Calculated properties

## S₃Sb₄Se₂Te in P3m1
BEEF-vdW results
computed smallest direct gap: 0.617 eV

## Ge₂Se₆Te in P-31m
r²SCAN+D3(BJ) results
D(E) averaged from about 0.2 eV below to about 0.2 eV above EF: 0.114 states/eV per atom

## Ti2Nb2C3 in C2/m
GAM results
D(E) averaged from about 0.2 eV below to about 0.2 eV above EF: 0.378 states/eV per atom

## Al₅Zn in Pmma
r2SCAN results
D(E) averaged from about 0.4 eV below to about 0.4 eV above EF: 0.369 states/eV per atom